Simulation summary

* FeVO4 (Imma), Cl substituting for O (next to 1 V), 1 in 16: r2SCAN+rVV10 net spin moment of the cell 1 μB, largest spin moment on one atom 3.983 μB
* PbB₄O₇ (Pmn2₁), O-site P (site 1 of 4), 1 in 28: LDA net spin moment of the cell 1 μB
* stannite-type HgCu₂GeS₄, Ge-site Re, 1 in 4: PBEsol (remark: doubtful: the moment doesn't fit the electron count, so bands are partly filled on this k-mesh) net spin moment of the cell 1.222 μB, largest spin moment on one atom 0.526 μB
* 1T-PtS₂, Pt-site Na, 1 in 9: HSE06 (remark: doubtful) net spin moment of the cell 0.000 μB, largest spin moment on one atom 0.000 μB
* Mg2Zn3S5 (Imm2), F substituting for S (next to 3 Mg and 1 Zn), 1 in 15: r2SCAN net spin moment of the cell 1 μB, largest spin moment on one atom 0.160 μB
* SnHf₃O₈ (C2/m), neutral vacant Hf site (site 1 of 2), 36-atom cell: optB88-vdW net spin moment of the cell 3.998 μB, largest spin moment on one atom 0.619 μB
* ZrBaAs₂O₈ (P3̄), As-site Sn, 1 in 6: r2SCAN+D3(BJ) net spin moment of the cell 1 μB, largest spin moment on one atom 0.731 μB
* PtSr₂H₄ (I4/mmm), neutral vacant H site (1-fold site), 35-atom cell: r2SCAN+rVV10 net spin moment of the cell 1 μB, largest spin moment on one atom 0.097 μB
* BaO8Cl2 (Fddd), neutral H interstitial, 44-atom cell: WC net spin moment of the cell 1 μB, largest spin moment on one atom 0.184 μB
* H₆AlO₄I (C2/c), Al-site Sn, 1 in 4: mTASK net spin moment of the cell 1 μB, largest spin moment on one atom 0.504 μB
* CaCl₂ (Pbcn), Ca-site Sc, 1 in 8: LDA net spin moment of the cell 1 μB, largest spin moment on one atom 0.784 μB
* stannite ZnCu₂GeTe₄, Ge-site Co, 1 in 4: vdW-DF-cx (remark: doubtful: the moment doesn't fit the electron count, so bands are partly filled on this k-mesh) net spin moment of the cell 2.111 μB, largest spin moment on one atom 1.786 μB